First-principles data

When V_O with added N near the a-Al2O3/a-InGaZnO4 interface (2.4 Å into the amorphous InGaZnO4 from interface 1) is calculated with r²SCAN (remark: one site in one model; a metastable level in HSE06; the glass itself may hold the carrier; includes a wider rearrangement of the stack; the same calculation in HSE06 missed its lab check), the Fermi level above the amorphous InGaZnO4 VBM at which charge states +1 and 0 have equal formation energy is 0.96 eV. We ran HISS on V_O with added S near the a-SiO2/a-InGaZnO4 interface (1.3 Å into the amorphous InGaZnO4 from interface 1) (remark: one site in one model; a metastable level in HSE06; the glass itself may hold the carrier; includes a wider rearrangement of the stack; the same calculation in HSE06 missed its lab check) and found that its Fermi level above the amorphous InGaZnO4 VBM at which charge states +4 and +3 have equal formation energy is 2.61 eV and its Fermi level above the amorphous InGaZnO4 VBM at which charge states +2 and +1 have equal formation energy is 2.96 eV.